First-principles data

formula; case; theory; remark; passivation reaction energy (negative if exothermic) exchanging atoms with trigonal Se and N2 molecules (Fermi level at mid-gap of Al0.25Ga0.75N) [eV]
Se replacing a dangling-bond N atom whose back-bonds go to two Al and one Ga, near an interface of Si₃N₄ on polar Al₀.₂₅Ga₀.₇₅N; 1.0 Å into the Al0.25Ga0.75N from interface 2, the N face, (000-1), of Al0.25Ga0.75N against Si3N4; r2SCAN; "one site in one model; not checked against measurements"; -0.44